Computed values

Y3WB7 (Cmcm), B 1s core level, reference: ZrB2, in space group 191 / r²SCAN / binding energy below the Fermi energy 187.25 eV / shift in binding energy -0.65 eV / initial-state contribution to the core-level shift -0.48 eV / final-state screening contribution to the chemical shift -0.17 eV
Co7Ca3B2 (R-3m), cobalt 2p core state, reference: CoTe2, in space group 164 / r²SCAN / binding energy below the Fermi energy 778.07 eV / shift in binding energy 0.01 eV / initial-state contribution to the core-level shift 0.69 eV / final-state screening contribution to the chemical shift -0.68 eV
A15 Mo3Si (Pm-3n), Si 2p core level, reference: silicon, in space group 227 / r²SCAN / binding energy below the Fermi energy 99.54 eV / shift in binding energy 0.75 eV / initial-state contribution to the core-level shift 0.88 eV / final-state screening contribution to the chemical shift -0.13 eV
W2Zr (Fd-3m), tungsten 4f7/2 core state / HSE / binding energy below the Fermi energy 30.53 eV
Mn3B4 (Immm), boron 1s core state, reference: ZrB2, in space group 191 / r²SCAN / binding energy below the Fermi energy 187.71 eV / shift in binding energy -0.19 eV / initial-state contribution to the core-level shift 0.01 eV / final-state screening contribution to the chemical shift -0.20 eV
MgY3O (Pm-3m), yttrium 3d core state, reference: yttrium, in space group 194 / r²SCAN / binding energy below the Fermi energy 155.90 eV / shift in binding energy 0.10 eV / initial-state contribution to the core-level shift 0.11 eV / final-state screening contribution to the chemical shift -0.01 eV
beta-Mn-type Al2Mo3C, carbon 1s core state / HSE / binding energy below the Fermi energy 282.83 eV
tetragonal perovskite SRO (I4/mcm), oxygen 1s core state, reference: IrO2, in space group 136 / r²SCAN / binding energy below the Fermi energy 529.31 eV / shift in binding energy -0.69 eV / initial-state contribution to the core-level shift -0.99 eV / final-state screening contribution to the chemical shift 0.30 eV